DFT results

## gas-phase reaction InH2(OEt) → InH + EtOH
CCSD(T)//PBE0-D3(BJ) results
remark: not checked against measurements
heat of reaction at 298 K (ΔH, negative if exothermic): 31.6 kJ mol⁻¹

## the gas-phase reaction TaF4(NiPr2) → TaHF4 + iPrN=CMe2
ωB97M(2)//PBE0-D3(BJ) results
remark: not checked against measurements
heat of reaction at 298 K (ΔH, negative if exothermic): 202.7 kJ mol⁻¹

## insertion reaction Al(CH₃)₂Cl + SiCl₂ → Al(SiCl₂CH₃)(CH₃)Cl in the gas phase
r²SCAN-D4//ωB97X-D3(BJ) results
heat of reaction ΔH at 298 K: -161.7 kJ mol⁻¹

## gas-phase reaction Al(dmap)Cl2 → AlCl2 + dmap, dmap: 1-dimethylamino-2-propoxide
ωB97M-V//PBE0-D3(BJ) in PySCF results
remark: not checked against measurements
ΔH_rxn at 298 K: 608.2 kJ mol⁻¹

## gas-phase reaction Zn(C2H5)(dmap) → ZnH(C2H5) + CH3N(CH3)CH2C(CH3)O, dmap: 1-dimethylamino-2-propoxide
ωB97M-V//PBE0-D3(BJ) results
remark: not checked against measurements
ΔH_rxn at 298 K: 145.1 kJ mol⁻¹

## gas-phase reaction CH2CHCHCH2 → CH2CHCCH2 + H
ωB97M-V//PBE0-D3(BJ) results
ΔH_rxn at 298 K: 413.6 kJ mol⁻¹

## gas-phase formation of TaCl₄I and SiH₂ClI from TaCl₅ and SiH₂I₂ via ligand exchange
CCSD(T)//ωB97X-D3(BJ) results
remark: not checked against measurements
heat of reaction ΔH at 298 K: -3.3 kJ mol⁻¹

## gas-phase reaction SbEt3 + H2O → SbEt2(OH) + C2H6
ωB97M-V//PBE0-D3(BJ) results
remark: not checked against measurements
heat of reaction at 298 K (ΔH, negative if exothermic): -42.9 kJ mol⁻¹
reaction Gibbs free energy at 298 K and 1 bar: -47 kJ mol⁻¹
reaction Gibbs free energy at 500 K and 1 bar: -50 kJ mol⁻¹
reaction Gibbs free energy at 700 K and 1 bar: -52 kJ mol⁻¹

## gas-phase reaction MoCpEt(CO)3 + NH3 → MoEt(NH2)(CO)3 + CpH
ωB97M-V//PBE0-D3(BJ) results
remark: not checked against measurements
heat of reaction at 298 K (ΔH, negative if exothermic): 194.1 kJ mol⁻¹
reaction Gibbs free energy at 298 K and 1 bar: 183 kJ mol⁻¹
reaction Gibbs free energy at 500 K and 1 bar: 174 kJ mol⁻¹
reaction Gibbs free energy at 700 K and 1 bar: 165 kJ mol⁻¹

## the gas-phase reaction Si(CH3)3(OC(CF3)(CHC(CF3)(O))) → Hhfac + Si(CH2)(CH3)2, Hhfac: hexafluoroacetylacetone (enol)
ωB97M-V//PBE0-D3(BJ) results
remark: not checked against measurements
ΔH_rxn at 298 K: 297.8 kJ mol⁻¹

## homogeneous gas-phase protolytic reaction between Al(CH₃)₂Cl and CH₃OH producing Al(CH₃O)(CH₃)Cl and CH₄
PBE0-D3(BJ)//ωB97X-D3(BJ) results
heat of reaction ΔH at 298 K: -133.5 kJ mol⁻¹

## gas-phase addition pathway from RuO₄ + N₂H₄ to RuO₃(NH₂NH)(OH)
r²SCAN-D4//ωB97X-D3(BJ) results
remark: not checked against measurements; a species has a lower, rearranged form
heat of reaction ΔH at 298 K: -14.0 kJ mol⁻¹

## gas-phase reaction AlMe2Cl + H2O → AlMe2(OH) + HCl
r²SCAN-D4//PBE0-D3(BJ) results
remark: not checked against measurements
heat of reaction at 298 K (ΔH, negative if exothermic): 29.2 kJ mol⁻¹

## gas-phase reaction CH3CHNH → CH3CHN + H
ωB97M(2)//PBE0-D3(BJ) results
ΔH_rxn at 298 K: 377.2 kJ mol⁻¹

## gas-phase reaction BiH2(OEt) → BiH3 + MeCHO
ωB97M-V//PBE0-D3(BJ) results
remark: not checked against measurements
heat of reaction at 298 K (ΔH, negative if exothermic): 55.2 kJ mol⁻¹
reaction Gibbs free energy at 298 K and 1 bar: 9 kJ mol⁻¹
reaction Gibbs free energy at 500 K and 1 bar: -24 kJ mol⁻¹
reaction Gibbs free energy at 700 K and 1 bar: -56 kJ mol⁻¹

## gas-phase formation of HfHCl₃ and SiHCl₃ from HfCl₄ and SiH₂Cl₂ via ligand exchange
PBE0-D3(BJ)//ωB97X-D3(BJ) results
remark: not checked against measurements
heat of reaction ΔH at 298 K: 105.1 kJ mol⁻¹

## the gas-phase addition MoOCl4 + SiH2Cl2 → Mo(SiH2ClO)Cl5
CCSD(T)//ωB97X-D3(BJ) results
remark: not checked against measurements
heat of reaction ΔH at 298 K: 64.9 kJ mol⁻¹

## gas-phase reaction Al(iPr-amd)(C2H5)2 → Al(CH3CH(CH3)NC(CH3)NCHCH3)(C2H5)2 + CH3, iPr-amd: N,N'-diisopropylacetamidinate
ωB97M-V//PBE0-D3(BJ) results
remark: not checked against measurements
ΔH_rxn at 298 K: 324.8 kJ mol⁻¹

## gas-phase reaction Al(C2H5)2F → Al(C2H5)2 + F
PBE0-D3(BJ) results
remark: not checked against measurements
ΔH_rxn at 298 K: 641.4 kJ mol⁻¹
entropy of reaction at 298 K and 1 bar: 130 J/(mol K)

## gas-phase reaction TiH(NMe2)3 → Ti(NMe2)2 + HNMe2
r²SCAN-D4//PBE0-D3(BJ) results
remark: not checked against measurements
heat of reaction at 298 K (ΔH, negative if exothermic): 255.2 kJ mol⁻¹

## gas-phase reaction WCl5 + Si(OOH)(OSiH3)3 → W(OOSi(OSiH3)3)Cl4 + HCl, second reactant: a molecular model of a hydroperoxide; surface modeled: silica
ωB97M-V//ωB97X-D3(BJ) results
remark: not checked against measurements; the new group bends back onto the metal, which a surface may not allow; strong spin-orbit coupling is left out
heat of reaction ΔH at 298 K: -39.2 kJ mol⁻¹
reaction Gibbs free energy (T = 100 °C, p = 1 bar): -16.8 kJ mol⁻¹
reaction Gibbs free energy (T = 200 °C, p = 1 bar): -10.8 kJ mol⁻¹
reaction Gibbs free energy (T = 300 °C, p = 1 bar): -5.0 kJ mol⁻¹
reaction Gibbs free energy (T = 400 °C, p = 1 bar): 0.8 kJ mol⁻¹

## gas-phase reaction SbH2(NHtBu) → SbH2(NH2) + Me2C=CH2
r²SCAN-D4//PBE0-D3(BJ) results
remark: not checked against measurements
heat of reaction at 298 K (ΔH, negative if exothermic): 63.4 kJ mol⁻¹

## gas-phase reaction Si(CH3)3(OCH(CH2N(CH3)2)(CH3)) → CH3CHCHN(CH3)CH3 + Si(CH3)3(OH)
ωB97M-V//PBE0-D3(BJ) results
remark: not checked against measurements
ΔH_rxn at 298 K: 41.0 kJ mol⁻¹

## the gas-phase reaction Hf(CH3)2Cp2 + SiH3NHSiH3 → Hf(N(SiH3)2)(CH3)Cp2 + CH4, second reactant: a molecular model of an imide bridge; surface modeled: silicon nitride
ωB97M-V//ωB97X-D3(BJ) results
remark: not checked against measurements
heat of reaction ΔH at 298 K: -122.5 kJ mol⁻¹
reaction Gibbs free energy (T = 100 °C, p = 1 bar): -101.6 kJ mol⁻¹
reaction Gibbs free energy (T = 200 °C, p = 1 bar): -95.8 kJ mol⁻¹
reaction Gibbs free energy (T = 300 °C, p = 1 bar): -89.8 kJ mol⁻¹
reaction Gibbs free energy (T = 400 °C, p = 1 bar): -83.6 kJ mol⁻¹

## gas-phase protolysis WH2Cp2 + HCOOH → WH(HCOO)Cp2 + H2
PW6B95-D3(BJ)//ωB97X-D3(BJ) results
remark: the same calculation in ωB97M-V missed its lab check on transition metals' reaction enthalpies
heat of reaction ΔH at 298 K: -25.7 kJ mol⁻¹

## gas-phase reaction Al(C2H5)2(EtCp) → Al(cyclo[C(CH2)CHCHCHCH])(C2H5)2 + CH3
optB88-vdW//PBE0-D3(BJ) results
remark: not checked against measurements
ΔH_rxn at 298 K: 284.3 kJ mol⁻¹

## gas-phase formation of Cu(CH₃) and Al(CH₃)₂Cl from CuCl and Al(CH₃)₃ via ligand exchange
PW6B95-D3(BJ)//ωB97X-D3(BJ) results
remark: not checked against measurements
heat of reaction ΔH at 298 K: -32.7 kJ mol⁻¹

## the gas-phase insertion SiH3N(CH3)2 + SiCl2 → CH3N(CH3)SiH2SiHCl2
r²SCAN-D4//ωB97X-D3(BJ) results
heat of reaction ΔH at 298 K: -155.0 kJ mol⁻¹

## gas-phase reaction WCl5 + Si(NH2)3 → WCl4 + SiCl(NH2)3, second reactant: a molecular model of a K centre, which is a threefold Si with an unpaired electron; surface modeled: silicon nitride
PBE0-D3(BJ)//ωB97X-D3(BJ) results
remark: not checked against measurements; the pair has a much lower bound form, so the molecule may stay on the site instead; strong spin-orbit coupling is left out
heat of reaction ΔH at 298 K: -232.3 kJ mol⁻¹

## gas-phase reaction Y(NEtMe)3 → YH(NEtMe)2 + MeN=CHMe
ωB97M(2)//PBE0-D3(BJ) results
remark: not checked against measurements
heat of reaction at 298 K (ΔH, negative if exothermic): 174.6 kJ mol⁻¹

## gas-phase reaction GaH2(tBu) → GaH + isobutane
r²SCAN-D4//PBE0-D3(BJ) results
remark: not checked against measurements
heat of reaction at 298 K (ΔH, negative if exothermic): 46.7 kJ mol⁻¹

## insertion reaction SiHCl₃ + SiF₂ → SiHF₂SiCl₃ in the gas phase
r²SCAN-D4//ωB97X-D3(BJ) results
heat of reaction ΔH at 298 K: -134.4 kJ mol⁻¹